Calculated properties

Ru(acac)(CO)₂ on Ru(0001), acac: acetylacetonate; rev-vdW-DF2; net Bader charge on the adsorbate: -1.09 e; work function change on adsorption (one adsorbate per 1.59 nm²): -0.27 eV; highest harmonic wavenumber of the adsorbate: 3028 cm-1
CH₂C(O)CHCHCHCHCH/Mo(110); rev-vdW-DF2; net Bader charge on the adsorbate: -2.20 e; work function change on adsorption (one adsorbate per 1.12 nm²): -0.68 eV; highest harmonic wavenumber of the adsorbate: 3055 cm-1
SiMe3(OEt) adsorbed on dried amorphous SiO2, with strained, exposed Si and 1.4 free OH per nm², not dissociated, surface concentration 0.69E14 cm-2; r2SCAN+rVV10 (remark: one small patch, and a learned potential made the glass; the surface is metastable, as it has a lower form); net Bader charge on the adsorbate: 0.05 e; vacuum level shift on adsorption: -1.16 eV
atomic O adsorbed on Rh(211) precovered with 1.7 (Cp) per nm², 1.78 nm² cell; rev-vdW-DF2 (remark: the search may have missed a lower arrangement of the layer); net Bader charge on the adsorbate: -0.74 e; work function change on adsorption: 0.13 eV; highest harmonic wavenumber of the adsorbate: 539 cm-1
benzotriazole adsorbed on Si(100)-(2×1), with one OH and one H on each dimer, and every OH on the same side of the row, not dissociated, surface concentration 0.85E14 cm-2; r2SCAN+rVV10; net Bader charge on the adsorbate: 0.05 e; vacuum level shift on adsorption: -0.34 eV